Calculations on V$_\text{Zn}$[0] in Mg$_{3}$ZnO$_{4}$ (space group R-3m, rhombohedral) (supercell of 32 atoms) with DFT (PBE) yield a net spin moment of the cell of 2 μB and a largest spin moment on one atom of 0.261 μB.

With DFT (r2SCAN), we obtain for N substituting for O (site 1 of 2) in Mg3TeO6 (space group R-3) (1 in 24) a net spin moment of the cell of 1 μB and a largest spin moment on one atom of 0.619 μB.

With AM05, we obtain for H$_\text{i}$[0] in cubic gallium monophosphide (supercell of 32 atoms) (remark: doubtful: the moment doesn't fit the electron count, so bands are partly filled on this k-mesh) a net spin moment of the cell of 0.851 μB and a largest spin moment on one atom of 0.127 μB.

Calculations on Si$_\text{Al}$ in AlBNP (space group P-6m2, hexagonal) (11.1% Si substitution) with DFT-LDA (remark: doubtful) yield a net spin moment of the cell of 0.000 μB and a largest spin moment on one atom of 0.000 μB.

Calculations on Cu$_\text{Zn}$ (next to 4 Se) in CdZn$_{3}$S$_{2}$Se$_{2}$ (space group Cm, monoclinic) (biaxially strained by +2.4% in the ordered crystal's own (11-20) plane, 1 out of 12) with hybrid DFT (HSE06) (remark: doubtful) yield a net spin moment of the cell of 0.500 μB and a largest spin moment on one atom of 0.164 μB.

With PBE+D3(BJ), we obtain for P substituting for Se in ZrSn2S5Se (space group P3m1) (1 in 4) (remark: doubtful: the moment doesn't fit the electron count, so bands are partly filled on this k-mesh) a net spin moment of the cell of 0.778 μB and a largest spin moment on one atom of 0.206 μB.

With PBE+D3, we obtain for V$_\text{Ge}$[0] (site 3 of 3) in Ge$_{3}$Si$_{3}$N$_{8}$ (space group Pm, monoclinic) (supercell of 28 atoms) a net spin moment of the cell of 4 μB and a largest spin moment on one atom of 0.845 μB.

Calculations on Hg$_\text{In}$ (site 1 of 3) in In$_{3}$AlS$_{6}$ (space group R3, rhombohedral) (1/9 substitution) with DFT (PBEsol) (remark: doubtful: the moment doesn't fit the electron count, so bands are partly filled on this k-mesh) yield a net spin moment of the cell of 0.750 μB and a largest spin moment on one atom of 0.102 μB.

With DFT (PBE), we obtain for V$_\text{Al}$[0] (site 1 of 5) in GaAl$_{5}$P$_{6}$ (space group Cm, monoclinic) (supercell of 36 atoms) (remark: doubtful: the moment doesn't fit the electron count, so bands are partly filled on this k-mesh) a net spin moment of the cell of 1.222 μB and a largest spin moment on one atom of 0.257 μB.

With SCAN, we obtain for As$_\text{S}$ (site 1 of 2) in Zn$_{3}$S$_{2}$Se (space group P2$_{1}$, monoclinic) (1/8 substitution) (remark: doubtful) a net spin moment of the cell of 0.333 μB and a largest spin moment on one atom of 0.086 μB.

Calculations on V$_\text{Mn}$[0] in MnBi$_{2}$Te$_{4}$ (space group R-3m, rhombohedral) (supercell of 28 atoms) with DFT-LDA (remark: doubtful: the moment doesn't fit the electron count, so bands are partly filled on this k-mesh) yield a net spin moment of the cell of 13.22 μB and a largest spin moment on one atom of 4.370 μB.

Calculations on Cd$_\text{Ga}$ in a sheet of InGaTe$_{2}$ (1/9 substitution) with PBEsol+D3 (remark: doubtful: a missing or small moment may come from starting with too little spin, or none) yield a net spin moment of the cell of 0.000 μB and a largest spin moment on one atom of 0.000 μB.

With DFT (r2SCAN), we obtain for Ag substituting for Ge in α-PbO2-type GeO2 (space group Pbcn) (1 in 8) a net spin moment of the cell of 1 μB and a largest spin moment on one atom of 0.364 μB.

With DFT-LDA, we obtain for Sb$_\text{Te}$ in manganese monotelluride (space group P6$_{3}$/mmc, hexagonal) (1/16 substitution) (remark: doubtful) a net spin moment of the cell of 32.88 μB and a largest spin moment on one atom of 2.077 μB.

With DFT (PBEsol), we obtain for V$_\text{Ga}$[0] in GaAl$_{3}$N$_{4}$ (space group P3m1, trigonal) (biaxial ε$_{∥}$ = +3% on (0001), 32 atoms/cell) (remark: doubtful: the moment doesn't fit the electron count, so bands are partly filled on this k-mesh) a net spin moment of the cell of 2.121 μB and a largest spin moment on one atom of 0.441 μB.

With HSE03, we obtain for Sn substituting for In in InGaAl2N4 (space group P-42m) (1 in 4) (remark: doubtful) a net spin moment of the cell of 0.008 μB and a largest spin moment on one atom of 0.000 μB.

With HSEsol, we obtain for Zn substituting for In in YSc2InN4 (space group I-4m2) (under -0.75% of biaxial strain in the (001) plane, 1 in 5) (remark: doubtful) a net spin moment of the cell of 0.000 μB and a largest spin moment on one atom of 0.000 μB.

With DFT (PBEsol), we obtain for Pb$_\text{Al}$ (site 1 of 2) in InGaAlN$_{3}$ (space group P3m1, trigonal) (1/6 substitution) (remark: doubtful: the moment doesn't fit the electron count, so bands are partly filled on this k-mesh) a net spin moment of the cell of 0.875 μB and a largest spin moment on one atom of 0.135 μB.

With PBE0, we obtain for In$_\text{Si}$ in 3C-carborundum (space group F-43m, cubic) (1/27 substitution) (remark: doubtful) a net spin moment of the cell of 0.250 μB and a largest spin moment on one atom of 0.023 μB.

Calculations on Sn$_\text{As}$ (site 4 of 4) in InAl$_{3}$As$_{4}$ (space group R3m, rhombohedral) (6.25% Sn substitution) with DFT (PBE) (remark: doubtful: the moment doesn't fit the electron count, so bands are partly filled on this k-mesh) yield a net spin moment of the cell of 0.559 μB and a largest spin moment on one atom of 0.121 μB.

Calculations on V$_\text{N}$[0] in trihafnium tetranitride (space group I-43d, cubic) (supercell of 28 atoms) with DFT (r2SCAN) (remark: doubtful: the moment doesn't fit the electron count, so bands are partly filled on this k-mesh) yield a net spin moment of the cell of 0.850 μB and a largest spin moment on one atom of 0.112 μB.

With DFT (PBEsol), we obtain for V$_\text{Ga}$[0] in Cu$_{2}$GaAlO$_{4}$ (space group P-3m1, trigonal) (supercell of 32 atoms) a net spin moment of the cell of 3 μB and a largest spin moment on one atom of 0.237 μB.

With DFT (r2SCAN), we obtain for a neutral Zn vacancy (site 1 of 3) in Mg3Zn3Se5O (space group R3) (24-atom cell) (remark: doubtful) a net spin moment of the cell of 1.953 μB.

With TPSS, we obtain for V$_\text{Mg}$[0] in Na$_{2}$MgSn (space group P6$_{3}$/mmc, hexagonal) (biaxial ε$_{∥}$ = +1.5% on (0001), 32 atoms/cell) (remark: doubtful) a net spin moment of the cell of 0.180 μB and a largest spin moment on one atom of 0.023 μB.

Calculations on Au$_\text{Mg}$ (site 2 of 2) in Mg$_{2}$GeSiO$_{6}$ (space group R3, rhombohedral) (1/8 substitution) with DFT (PBEsol) yield a net spin moment of the cell of 0.999 μB and a largest spin moment on one atom of 0.499 μB.

Calculations on a neutral Ga vacancy in La2GaAlO6 (space group C2/m) (40-atom cell) with DFT-LDA yield a net spin moment of the cell of 2.951 μB and a largest spin moment on one atom of 0.238 μB.

Calculations on a substitutional vanadium impurity at the molybdenum site (next to 6 Se) in Mo$_{2}$SSe$_{3}$ (space group P3m1, trigonal) (1/8 substitution) with PBE+D3(BJ) (remark: doubtful: the moment doesn't fit the electron count, so bands are partly filled on this k-mesh) yield a net spin moment of the cell of 0.688 μB and a largest spin moment on one atom of 0.264 μB.

Calculations on Fe$_\text{Zn}$ (site 2 of 5) in CdZn$_{5}$O$_{6}$ (space group P3m1, trigonal) (1/20 substitution) with DFT (r2SCAN) (remark: doubtful: the moment doesn't fit the electron count, so bands are partly filled on this k-mesh) yield a net spin moment of the cell of 4.875 μB and a largest spin moment on one atom of 3.647 μB.

With PBE+D3(BJ), we obtain for Pb$_\text{In}$ in InGa$_{3}$Se$_{2}$S$_{2}$ (space group P3m1, trigonal) (1/4 substitution) (remark: doubtful: the moment doesn't fit the electron count, so bands are partly filled on this k-mesh) a net spin moment of the cell of 0.556 μB and a largest spin moment on one atom of 0.085 μB.

With WC, we obtain for a neutral In vacancy (site 2 of 3) in ScInN2 (space group Amm2) (24-atom cell) (remark: doubtful: the moment doesn't fit the electron count, so bands are partly filled on this k-mesh) a net spin moment of the cell of 0.818 μB and a largest spin moment on one atom of 0.109 μB.

Calculations on a neutral Ga vacancy in MnGa2O4 (space group Fd-3m) (28-atom cell) with DFT (PBE) (remark: doubtful) yield a net spin moment of the cell of 0.002 μB and a largest spin moment on one atom of 3.819 μB.

Calculations on Br$_\text{S}$ (site 1 of 3) in a sheet of Pt$_{4}$SeS$_{7}$ (1/21 substitution) with DFT (PBE) (remark: doubtful) yield a net spin moment of the cell of 0.497 μB and a largest spin moment on one atom of 0.048 μB.